[r2SCAN shifted to the HSE06 gap] triclinic Tl3B3S10 in P-1, No. 2: refractive index n (λ → ∞) = 2.42, ε_∞ = 5.87, real refractive index (589 nm) = 2.58, double refraction at long wavelengths = 0.214, optical birefringence at 589 nm = 0.239, Abbe value = 11
[r2SCAN shifted to the HSE06 gap] Sn(SeO3)2 in P21/c: refractive index n (λ → ∞) = 1.84, ε_∞ = 3.38, real refractive index (589 nm) = 1.87, double refraction at long wavelengths = 0.140, optical birefringence at 589 nm = 0.149, Abbe value = 36
[r2SCAN+U shifted to the HSE06 gap] rhombohedral K3Na3CoF8 in R-3m, No. 166: refractive index n (λ → ∞) = 1.38, ε_∞ = 1.91, real refractive index (589 nm) = 1.39, double refraction at long wavelengths = 0.003, optical birefringence at 589 nm = 0.003, Abbe value = 86
[r2SCAN+rVV10 shifted to the HSE06 gap] orthorhombic Na2MgBr4 in Cmmm, No. 65: refractive index n (λ → ∞) = 1.72, ε_∞ = 2.94, real refractive index (589 nm) = 1.74, double refraction at long wavelengths = 0.014, optical birefringence at 589 nm = 0.015, Abbe value = 37
[r2SCAN+U shifted to the HSE06 gap] monoclinic Ti3V2O9 in C2/c, No. 15: refractive index n (λ → ∞) = 2.41, ε_∞ = 5.83, real refractive index (589 nm) = 2.60, double refraction at long wavelengths = 0.072, optical birefringence at 589 nm = 0.063, direct-transition absorption onset at α = 1 × 10⁴ cm⁻¹ = 2.51 eV
[r2SCAN shifted to the HSE06 gap] rhombohedral NaZn4AsP2 in R-3m, No. 166: refractive index n (λ → ∞) = 3.21, ε_∞ = 10.3, real refractive index (589 nm) = 3.93, double refraction at long wavelengths = 0.210, optical birefringence at 589 nm = 0.453, direct-transition absorption onset at α = 1 × 10⁴ cm⁻¹ = 1.60 eV
[r2SCAN+rVV10 shifted to the HSE06 gap] trigonal CsCaYCl6 in P312, No. 149: refractive index n (λ → ∞) = 1.60, ε_∞ = 2.56, real refractive index (589 nm) = 1.62, double refraction at long wavelengths = 0.004, optical birefringence at 589 nm = 0.004, Abbe value = 44
[r2SCAN shifted to the HSE06 gap] triclinic K4ZnW3O12 in P-1, No. 2: refractive index n (λ → ∞) = 1.73, ε_∞ = 3.00, real refractive index (589 nm) = 1.76, double refraction at long wavelengths = 0.014, optical birefringence at 589 nm = 0.015, Abbe value = 41
[r2SCAN+rVV10 shifted to the HSE06 gap] monoclinic K6GaAs3 in P21/m, No. 11: refractive index n (λ → ∞) = 2.55, ε_∞ = 6.51, real refractive index (589 nm) = 2.97, double refraction at long wavelengths = 0.475, optical birefringence at 589 nm = 0.576, direct-transition absorption onset at α = 1 × 10⁴ cm⁻¹ = 1.27 eV
[r2SCAN+rVV10 shifted to the HSE06 gap] monoclinic K4OSe in P21/c, No. 14: refractive index n (λ → ∞) = 1.78, ε_∞ = 3.18, real refractive index (589 nm) = 1.87, double refraction at long wavelengths = 0.032, optical birefringence at 589 nm = 0.044, direct-transition absorption onset at α = 1 × 10⁴ cm⁻¹ = 2.65 eV
[r2SCAN shifted to the HSE06 gap with spin–orbit coupling] orthorhombic TlPbI2Br in Cmcm, No. 63: refractive index n (λ → ∞) = 2.52, ε_∞ = 6.33, real refractive index (589 nm) = 2.85, double refraction at long wavelengths = 0.212, optical birefringence at 589 nm = 0.367, direct-transition absorption onset at α = 1 × 10⁴ cm⁻¹ = 2.32 eV
[r2SCAN+rVV10 shifted to the HSE06 gap] monoclinic PmPaSe4 in C2/m, No. 12: refractive index n (λ → ∞) = 2.60, ε_∞ = 6.76, real refractive index (589 nm) = 2.97, double refraction at long wavelengths = 0.377, optical birefringence at 589 nm = 0.613, direct-transition absorption onset at α = 1 × 10⁴ cm⁻¹ = 2.18 eV